DFT results

crystal	symmetry	theory	result
VSe2Br2	P-1	r²SCAN+rVV10	calculated Eg (monolayer) 1.43 eV; calculated monolayer direct band gap 1.44 eV
Co3IrTe8	C2/m	r²SCAN+rVV10	calculated Eg (monolayer) 0.00 eV